r2SCAN-D4//ωB97X-D3(BJ) predicts that the gas-phase dissociation CuCp → Cu + Cp (remark: not checked against measurements) has a bond dissociation energy at 0 K of 2.21 eV. transition-state theory on optB88-vdW//r2SCAN+rVV10 gives MoO2Cl2 adsorbed on a full inhibitor layer of hexafluoroacetylacetone (enol) (bound by Hhfac + NH2* → C5HO2F6* + NH3; 1.7 per nm²), less one molecule per cell, on amorphous Si3N4 with 4.3×10¹⁴ cm⁻² NH2 and 4.3×10¹⁴ cm⁻² NH (1.16 nm² cell, gas at 10 Pa) (remark: not checked against measurements; one patch of a glass that a learned potential made; the slab has a lower form; with estimated vibrations) a log10 of the equilibrium fractional coverage by the intact molecule, ignoring reactions (400 °C) of -5.1. r2SCAN+rVV10 predicts that SiCl4 adsorbed on bare NiAl(110) (coverage 1.08 per nm², intact) (remark: at best metastable, as a reacted form is lower in r2SCAN+rVV10) has a shortest nonbonded distance from adsorbate Cl to surface Al of 3.71 Å and a largest change in Si-Cl bond length on adsorption of 0.004 Å. r2SCAN+rVV10 predicts that substitutional H on the Sb site (HSb) in AlSb (remark: may be far off, from a poor partition) has a Bader charge of the H atom (defect charge +2) of -0.75 e, a Bader charge of the H atom (defect charge 0) of -0.77 e, a Bader charge of the H atom (defect charge -1) of -0.83 e and a Bader charge of the H atom (defect charge -2) of -0.87 e. HSE06 on r2SCAN geometries gives an O atom (bonded to 3 In; to 2 In and 1 Ga without the defect; 3.55 Å from the defect) at interstitial H (charge +1; as a hydroxyl; nearest metals In at 2.7 Å, In at 2.7 Å, In at 2.8 Å, In at 3.0 Å and In at 3.1 Å) in non-crystalline In–Ga–Zn oxide with [In]:[Ga]:[Zn] = 4:1:1 (remark: such values missed their lab check; a learned potential made the glass; the structure isn't a minimum in HSE06; includes a lasting rearrangement of the glass) a quadrupole coupling C_Q of ¹⁷O of 4.59 MHz. hybrid DFT (HSE06) gives interstitial Nb in diamond cubic Si (Fd-3m) (in its lowest form at each charge) a relaxation volume (charge +2, Fermi level at the valence band top) of 12.2 Å³, a relaxation volume (charge +2, Fermi level at the conduction band bottom) of 6.5 Å³, a slope of the formation energy with tensile biaxial strain in the (001) plane (charge +2, Fermi level at the valence band top) of -93 meV/% and a slope of the formation energy with tensile strain under uniaxial stress along [110] (charge +2, Fermi level at the valence band top) of -44 meV/%. DFT (r2SCAN) predicts that a Zn atom (bonded to 5 O at 1.91 to 2.35 Å) in InGaZnO4 in a low-density amorphous state at 4.75 g/cm³ (defect-free, quenched sample 8) (remark: such values missed their lab check; a learned potential made the glass) has a quadrupole coupling C_Q of ⁶⁷Zn of -33.2 MHz and a field-gradient asymmetry η of 0.84. scalar-relativistic Hartree-Fock gives an isolated pair of neutral Ge and I atoms (lowest electronic state found, classical scattering by the repulsive part of the potential, by centre-of-mass energy) (remark: not checked against measurements) a momentum-transfer cross section (at 100 eV) of 4.95 Å², a momentum-transfer cross section (at 300 eV) of 3.06 Å², a momentum-transfer cross section (at 1000 eV) of 1.70 Å² and a momentum-transfer cross section (at 3000 eV) of 0.887 Å². transition-state theory on r2SCAN+rVV10 predicts that the reaction SiH2* → SiH* + H* (decomposition of an adsorbed fragment; the group's H moves to a surface Ge atom that is two bonds from its site) bridging the two atoms of one dimer (Ge and Ge) on otherwise clean Ge(001)-2×1 with an in-plane strain of −1.5% (2.48 nm² cell) (remark: this method missed its lab check on barriers) has a log10 of the rate constant of crossing the barrier in s⁻¹ (300 °C) of 1.8, a log10 of the rate constant of crossing the barrier in s⁻¹ (400 °C) of 3.4 and a log10 of the rate constant of crossing the barrier in s⁻¹ (500 °C) of 4.6. r2SCAN+rVV10 gives initially bare Ru(0001), after adsorbing 1.3 Cl per nm² (0.76 nm² cell) (remark: from a provisional projection) a mean ICOHP of the intact back bonds to Ru before the modification (surface Ru bonded to 1 Cl of the added atoms) of -1.57 eV and a mean ICOHP of the intact back bonds to Ru after the modification (surface Ru bonded to 1 Cl of the added atoms) of -1.48 eV. r2SCAN-D4//ωB97X-D3(BJ) gives gaseous ClF2 (name: chlorine difluoride) (remark: not checked against measurements) a vertical ionization energy of 12.22 eV, an adiabatic ionization energy of 11.08 eV, a vertical electron affinity of 3.16 eV, an adiabatic electron affinity of 4.42 eV and an anion vertical detachment energy of 4.70 eV. RPBE//rev-vdW-DF2 gives Ir(CH3C(O)CC(CH3)O)(acac)2 adsorbed on Ir(111) precovered with 23.6 B per nm² (1.61 nm² cell, acac: acetylacetonate) (remark: the same calculation in rev-vdW-DF2 missed its lab check on clean surfaces; the surface itself rearranges; the layer rearranges into a higher form than its reference, and a lower one may exist; the search may have missed a lower arrangement of the layer) a formation energy (against Ir(s), CH4(g), H2O(g) and H2(g)) of 19.56 eV and a change in adsorption energy from the clean surface (positive if weaker) of -2.63 eV. r2SCAN on r2SCAN+rVV10 geometries gives one HF molecule in hydrogenated amorphous carbon (a-C:H) with 36% H (modelled as C96H54) (remark: not checked against measurements; the glass is a bond-switching model) a solution energy at the lowest site (from the free gas, negative if bound, median over 5 cells) of -0.43 eV. ωB97M-V//ωB97X-D3(BJ) predicts that the gas-phase dissociation VO(OiPr)⁺ → V(OiPr) + O⁺ (remark: not checked against measurements; unsure, as CCSD(T) disagrees) has a dissociation energy at 0 K of 12.52 eV. PBEsol + Landauer transport gives the (10-13)[1-210] symmetric tilt grain boundary in AlB2-type TiB2 (remark: the same calculation in r2SCAN missed its lab check on pure metals' clean boundaries; its magnetic state is unsure) a specific resistance of one spin channel alone (spin up) of 7.58 fΩ m² and a specific resistance of one spin channel alone (spin down) of 7.59 fΩ m². HSE06 on r2SCAN geometries predicts that a Ga atom (bonded to 4 O at 1.82 to 1.87 Å) (the higher in coupling of 2 such) in amorphous ternary oxide containing gallium and zinc in a mole ratio of 2 to 1 (defect-free, quenched sample 1) (remark: such values missed their lab check; a learned potential made the glass) has a quadrupole coupling C_Q of ⁷¹Ga of 17.8 MHz.